Calculated properties

Formula; Space group; Functional; Volume-normalized absorption cross section of a small nanosphere in water (400–700 nm) [μm²/μm³]; Volume-normalized absorption cross section of a small nanosphere in water (700–1350 nm) [μm²/μm³]
C14 HfAl2; P63/mmc; r2SCAN meta-GGA; 10; 3.9
Zr6C3O2N; C2/m; r2SCAN meta-GGA; 38; 4.1
MgNbNi6; P4/mmm; r2SCAN meta-GGA; 10; 2.4
Sr2CuGa7; P-4m2; r2SCAN meta-GGA; 12; 6.2